- K2RbTlCd2Si2S8 (P222): HSE06 hybrid DFT (remark: doubtful: the cell and its end members may not have kept one structure) ΔH_mix relative to KTlCdSiS4 (I222) and KRbCdSiS4 (I222) 1.433 meV per atom